First-principles data

[PBE0-D3(BJ) on r2SCAN+rVV10 geometries] amorphous HfSiO4 network, reaction Si-O + NH3 → Si-NH2 + H-O of one molecule with one Si-O bond, at one 1.59 Å bond between the attacked Si (bonded to 4 O) and the leaving O (bonded to 1 Si and 1 Hf, bond angle 117°), selected for its low transition state (remark: barely checked against measurements; a learned potential made the glass; other bonds change too; probably about 0.2 eV too low, to judge by coupled cluster on molecules; the search is unsure in glasses with a metal; the attacked bond doesn't fully break): transition-state energy (relative to the free gas and the empty glass) = -0.10 eV
[rev-vdW-DF2 on r2SCAN+rVV10 geometries] amorphous TiSi2O6 network, reaction Si-O + NH3 → Si-NH2 + H-O of one molecule with one Si-O bond, site-averaged over 3 representative bonds (remark: barely checked against measurements; a learned potential made the glass; probably about 0.2 eV too low, to judge by coupled cluster on molecules; the search is unsure in glasses with a metal; at some sites the attacked bond doesn't fully break; at some sites it includes a lasting rearrangement of the glass): transition-state energy (relative to the free gas and the empty glass) = 1.72 eV
[RPBE//r2SCAN+rVV10] 2×2-reconstructed AlN(0001) surface with N adatoms and H coverage, reaction CH3(g) + H* → CH4(g) (abstraction by a radical) at a surface N adatom, in-plane supercell area 1.00 nm² (remark: r2SCAN+rVV10 missed its lab check on barriers; a higher saddle may lie on the way; the barrier may be largely the molecule's release from another site): transition-state energy (relative to the separated reactants) = 0.52 eV, reverse barrier (from the adsorbed products) = 0.24 eV
[PBE0-D3(BJ) on r2SCAN+rVV10 geometries] amorphous GeSe2 network, reaction Se-Se + HBr → Se-Br + H-Se of one molecule with one Se-Se bond, at one 2.36 Å bond picked as typical, with the attacked Se bonded to 1 Ge and 1 Se, and the leaving Se to 1 Se and 1 Ge at an angle of 101° to the bond (remark: barely checked against measurements; a learned potential made the glass; other bonds change too; probably about 0.2 eV too low, to judge by coupled cluster on molecules): transition-state energy (relative to the free gas and the empty glass) = 1.15 eV, activation barrier (from the molecule's lowest state beside the bond) = 1.44 eV
[PBE0-D3(BJ) on r2SCAN+rVV10 geometries] amorphous Nb2O5 network, reaction Nb-O + H2S → Nb-SH + H-O of one molecule with one Nb-O bond, for one 3.39 Å Nb–O bond chosen for its low-energy transition state, attacked Nb coordinated by 5 O, leaving O by 2 Nb, Nb–O–Nb angles 113° and 134° to that bond (remark: barely checked against measurements; a learned potential made the glass; other bonds change too; probably about 0.2 eV too low, to judge by coupled cluster on molecules; the search is unsure in glasses with a metal; the attacked bond doesn't fully break; a higher saddle may lie on the way; counted from a lower form of the glass): transition-state energy (relative to the free gas and the empty glass) = -0.08 eV
[r2SCAN+rVV10] amorphous SnO2 network, reaction Sn-O + H2 → Sn-H + H-O of one molecule with one Sn-O bond, at one typical bond (remark: barely checked against measurements; a learned potential made the glass; probably about 0.2 eV too low, to judge by coupled cluster on molecules; the search is unsure in glasses with a metal; reducing the cations instead may be far more favourable; many such bonds gave no path; the attacked bond doesn't fully break): transition-state energy (relative to the free gas and the empty glass) = 2.10 eV
[r2SCAN on r2SCAN+rVV10 geometries] amorphous GeSe, reaction Ge-Ge + H2O → Ge-OH + H-Ge of one molecule with one Ge-Ge bond, mean over 3 typical bonds (remark: barely checked against measurements; a learned potential made the glass; probably about 0.2 eV too low, to judge by coupled cluster on molecules; many such bonds gave no path; at some sites the attacked bond doesn't fully break; at some sites it includes a lasting rearrangement of the glass): transition-state energy (relative to the free gas and the empty glass) = 1.89 eV
[HSE06-D3(BJ)//r2SCAN+rVV10 with a CCSD(T) cluster correction] amorphous SiO2 with 2.1 OSiMe3 and 2.1 OH per nm², etch step (*O)3Si(OH) + HF(g) + NH3(g) → (*O)3SiF + H2O(g) + NH3(g) (HF replacing OH, with NH3 as the proton's relay), at the Si that starts bonded to O at 1.60, O at 1.61, O at 1.62 and O at 1.65 Å, whose 1.62 Å bond breaks, 1.45 nm² cell (remark: r2SCAN+rVV10 missed its lab check on barriers; one patch of a glass that a learned potential made; one site of one small amorphous model): transition-state energy (relative to the separated reactants) = -0.28 eV, reverse barrier (from the adsorbed products) = 0.92 eV
[r2SCAN on r2SCAN+rVV10 geometries] amorphous MgSiO3, reaction Mg-O + H2 → Mg-H + H-O of one molecule with one Mg-O bond, at one 2.01 Å bond picked for a low transition state, with the attacked Mg bonded to 4 O, and the leaving O to 1 Si and 3 Mg at angles of 88°, 91° and 122° to the bond (remark: barely checked against measurements; a learned potential made the glass; other bonds change too; probably about 0.2 eV too low, to judge by coupled cluster on molecules; the search is unsure in glasses with a metal; includes a lasting rearrangement of the glass; a higher saddle may lie on the way): transition-state energy (relative to the free gas and the empty glass) = 1.33 eV
[PBE0-D3(BJ) on r2SCAN+rVV10 geometries] amorphous SiOCN with 11% H (modelled as Si40O40N18C10H14), reaction Si-O + HCl → Si-Cl + H-O of one molecule with one Si-O bond, lowest found in a search over such bonds (remark: barely checked against measurements; the glass is a bond-switching model; probably about 0.2 eV too low, to judge by coupled cluster on molecules): transition-state energy (relative to the free gas and the empty glass) = 0.41 eV
[rev-vdW-DF2 on r2SCAN+rVV10 geometries] amorphous SiO2 containing one OH for every six silicon atoms (simulated as Si36O75H6), reaction Si-OH + CH3OH → Si-OCH3 + H2O of one molecule with one Si-OH bond, for a representative 1.61 Å bond between the Si under attack (bound to 4 O) and the leaving-group O (bound to 1 H and 1 Si, bond angle 123°) (remark: barely checked against measurements; the glass is a bond-switching model; probably about 0.2 eV too low, to judge by coupled cluster on molecules): transition-state energy (relative to the free gas and the empty glass) = 1.03 eV
[rev-vdW-DF2 on r2SCAN+rVV10 geometries] Si30C10O55H30 model of organosilicate glass (SiCOH) with a methyl-to-silicon ratio of 1:3, reaction Si-O + CH3OH → Si-OCH3 + H-O of one molecule with one Si-O bond, lowest obtained in a survey of bonds of the same type (remark: barely checked against measurements; the glass is a bond-switching model; probably about 0.2 eV too low, to judge by coupled cluster on molecules): transition-state energy (relative to the free gas and the empty glass) = 0.28 eV
[rev-vdW-DF2 on r2SCAN+rVV10 geometries] amorphous Si52N56H16 (a model of Si-rich SiN:H at 13 at.% H concentration), reaction Si-H + HBr → Si-Br + H2 of one molecule with one Si-H bond, lowest obtained in a survey of bonds of the same type (remark: barely checked against measurements; the glass is a bond-switching model; probably about 0.2 eV too low, to judge by coupled cluster on molecules; the molecule may have easier ways to react): transition-state energy (relative to the free gas and the empty glass) = -0.12 eV
[PBE0-D3(BJ) on r2SCAN+rVV10 geometries] amorphous Zr2Al2O7 network, reaction Al-O + H2 → Al-H + H-O of one molecule with one Al-O bond, site-averaged over 3 representative bonds (remark: barely checked against measurements; a learned potential made the glass; probably about 0.2 eV too low, to judge by coupled cluster on molecules; the search is unsure in glasses with a metal; many such bonds gave no path; at some sites the attacked bond doesn't fully break; at some sites a higher saddle may lie on the way): transition-state energy (relative to the free gas and the empty glass) = 1.97 eV
[r2SCAN+rVV10] amorphous La2Si2O7 network, reaction Si-O + HCl → Si-Cl + H-O of one molecule with one Si-O bond, reaction at Si in 4-fold O coordination, cleaving a representative 1.69 Å bond to O that is linked to 2 Si and 1 La at 90° and 135° to the cleaved bond (remark: barely checked against measurements; a learned potential made the glass; other bonds change too; probably about 0.2 eV too low, to judge by coupled cluster on molecules; the search is unsure in glasses with a metal; the highest of 3 saddles; leaves out any barrier to the bond's final parting; includes a lasting rearrangement of the glass): transition-state energy (relative to the free gas and the empty glass) = 3.23 eV
[r2SCAN+rVV10] a-SiO_x with x = 1.75 (simulation cell: Si40O70), reaction Si-O + H2 → Si-H + H-O of one molecule with one Si-O bond, attack on Si bonded to 4 O, cleaving one 1.63 Å bond to O that bridges 2 Si at 139°, site chosen for low product energy (remark: barely checked against measurements; the glass is a bond-switching model; probably about 0.2 eV too low, to judge by coupled cluster on molecules): transition-state energy (relative to the free gas and the empty glass) = 2.28 eV, activation barrier (from the molecule's lowest state beside the bond) = 2.38 eV